{"compound": "Ce-substituted Pca2₁ HfO2, 12.5% of cation sites", "system": "biaxially strained (-2%) (111) film, one Hf28Ce4O64 special quasi-random supercell, monodomain state, direction 1 the long axis and direction 3 the polar axis, with P measured from fluorite", "method": "DFT-LDA", "remark": "not checked against measurements", "piezoelectric constant d33,f of a clamped film (along its normal) [pm/V]": -2.69}